Simulation summary

substitutional Sc on the Al sublattice at the L12 Al3Sc Σ11[1-10](113) STGB, most stable site, one antisite atom per 1.11 nm²
functional: r²SCAN
nearest-neighbor Sc-Al distance from the antisite atom: 2.89 Å
distance from the Sc antisite atom to the nearest other Sc atom: 3.06 Å
Bader charge on the Sc antisite atom: 1.28 e
m_Sc,antisite (Hirshfeld): 0.00 μ_B
Voronoi atomic volume of the antisite Sc atom: 19.5 Å3